Formula	Space group	System	experimental value	Theory	Remark	Result
TiPdSi2	P21/m	Nb substituting for Ti, 12.5% Nb	-	DFT (r2SCAN)	doubtful: the average over energy may be far from the value at the Fermi level itself, and can even change the other way	DOS near EF (about ±0.4 eV) 0.362 states/eV per atom
shandite Ni₃Sn₂S₂	-	Sb dopant on a Sn site (8-fold site), 1 in 8	-	DFT (PBE)	doubtful	DOS near EF (about ±0.4 eV) 0.457 states/eV per atom
Ti₄Ge₂Ni₅Si	No. 5	-	-	DFT (PBEsol)	-	DOS near EF (about ±0.4 eV) 0.815 states/eV per atom
PtNi₂	No. 164	Ag dopant on a Ni site, under -3% of biaxial strain in the (0001) plane ({111} on the underlying cubic axes), 25% Ag	-	DFT (LDA)	-	DOS near EF (about ±0.4 eV) 1.215 states/eV per atom; spin polarisation near the Fermi level -51.73 %; net magnetic moment of the simulation cell (spin only) 2.209 μB; maximum site-projected spin moment 0.705 μB
HfWO5	Pm	N substituting for O (site 2 of 5), 20% N	-	DFT (PBEsol)	doubtful	DOS near EF (about ±0.4 eV) 0.571 states/eV per atom
breithauptite (nickel monoantimonide)	No. 194	-	-	r2SCAN+SOC	-	DOS near EF (about ±0.4 eV) 0.486 states/eV per atom
Hf₄CN₃	No. 139	-	-	DFT (PBEsol)	-	DOS near EF (about ±0.4 eV) 0.249 states/eV per atom
chromium tetraboride (CrB₄)	No. 58	S dopant on a B site (4-fold site), 12.5% S	-	TPSS	-	DOS near EF (about ±0.4 eV) 0.311 states/eV per atom
CoNiSi₂	No. 31	neutral Si-on-Co antisite defect, under -1.5% of biaxial strain in the (100) plane (on the ordered crystal's own axes), 32-atom cell	-	DFT (r2SCAN)	-	DOS near EF (about ±0.4 eV) 0.288 states/eV per atom
ZrTiN2	R-3m	-	-	optB86b-vdW	-	DOS near EF (about ±0.4 eV) 0.397 states/eV per atom
PtSeTe	No. 156	P dopant on a Se site, 11.1% P	-	rev-vdW-DF2	-	DOS near EF (about ±0.4 eV) 0.319 states/eV per atom
rock-salt hafnium(III) nitride	-	Zr dopant on a Hf site, 3.7% Zr	-	DFT (PBE)	-	DOS near EF (about ±0.4 eV) 0.289 states/eV per atom
Si₄Ge₃C	No. 215	Al dopant on a Si site, 6.25% Al	-	DFT (PBEsol)	-	DOS near EF (about ±0.4 eV) 0.175 states/eV per atom
Zr3CN2	P6322	-	-	DFT (r2SCAN)	-	DOS near EF (about ±0.4 eV) 0.278 states/eV per atom
CdO	Fm-3m	In substituting for Cd, 25% In	-	LDA+SOC	-	DOS near EF (about ±0.4 eV) 0.127 states/eV per atom
iridium (Ir)	-	-	-	DFT (LDA)	-	DOS near EF (about ±0.4 eV) 0.860 states/eV per atom
Hf₃Zr₂C₂N₃	No. 160	Ta dopant on a Zr site (next to 6 N), 16.7% Ta	-	WC	-	DOS near EF (about ±0.4 eV) 0.232 states/eV per atom
TaMoS₄	No. 187	under -1.2% of biaxial strain in the (0001) plane	-	DFT (r2SCAN)	doubtful	DOS near EF (about ±0.4 eV) 0.313 states/eV per atom
LuScAsP	I-4m2	-	-	LAK	-	DOS near EF (about ±0.4 eV) 0.087 states/eV per atom
Mn3Co3Ge2	Amm2	Zn substituting for Ge (site 2 of 2), 12.5% Zn	-	DFT (PBE)	-	DOS near EF (about ±0.4 eV) 1.151 states/eV per atom; spin polarisation near the Fermi level -16.65 %; net magnetic moment of the simulation cell (spin only) 35.43 μB; maximum site-projected spin moment 2.006 μB
Ti₃CN₂	No. 71	neutral N-on-C antisite defect, 30-atom cell	-	WC	-	DOS near EF (about ±0.4 eV) 0.346 states/eV per atom
Nb5C2N3	P-6m2	neutral N-on-C antisite, 40-atom cell	-	DFT (r2SCAN)	-	DOS near EF (about ±0.4 eV) 0.374 states/eV per atom
PdCoPt3Ni3	P-4m2	-	-	PW91	-	DOS near EF (about ±0.4 eV) 1.242 states/eV per atom; spin polarisation near the Fermi level -48.22 %; maximum site-projected spin moment 1.925 μB
TiMo3S8	P-6m2	neutral Mo vacancy (site 1 of 2), 36-atom cell	-	DFT (LDA)	-	DOS near EF (about ±0.4 eV) 0.357 states/eV per atom
LiRhB₂	No. 187	C dopant on a B site, 1 in 12	-	DFT (r2SCAN)	doubtful: the average over energy may be far from the value at the Fermi level itself, and can even change the other way	DOS near EF (about ±0.4 eV) 0.344 states/eV per atom
HfTaC₂	No. 8	-	-	DFT (r2SCAN)	-	DOS near EF (about ±0.4 eV) 0.241 states/eV per atom
L12 Pd₃Pt	No. 221	neutral Pt vacancy, 32-atom cell	-	DFT (PBE)	doubtful	DOS near EF (about ±0.4 eV) 1.631 states/eV per atom
Ga3Al2AsSb4	Cm	neutral Sb-on-Al antisite (next to 1 As and 3 Sb), 30-atom cell	-	DFT (LDA)	-	DOS near EF (about ±0.4 eV) 0.116 states/eV per atom
MnPtSb	F-43m	-	ordered moment 4.02 μB (half-Heusler, for Mn, spin moment only, XMCD sum rules)	DFT (PBE)	-	DOS near EF (about ±0.4 eV) 0.280 states/eV per atom; spin polarisation near the Fermi level 72.03 %; maximum site-projected spin moment 3.807 μB
FePt2Co	P4/mmm	Ga substituting for Fe, 1 in 8	-	DFT (PBEsol)	-	DOS near EF (about ±0.4 eV) 0.879 states/eV per atom; spin polarisation near the Fermi level -39.44 %; net magnetic moment of the simulation cell (spin only) 40.19 μB; maximum site-projected spin moment 2.998 μB
Mo₃ReS₈	No. 44	Sb dopant on a S site (site 2 of 4), 12.5% Sb	-	r2SCAN+rVV10	doubtful: the average over energy may be far from the value at the Fermi level itself, and can even change the other way	DOS near EF (about ±0.4 eV) 0.029 states/eV per atom
Ni₄Al₃In	No. 229	Ga dopant on an In site, 1 in 4	-	DFT (PBEsol)	-	DOS near EF (about ±0.4 eV) 0.456 states/eV per atom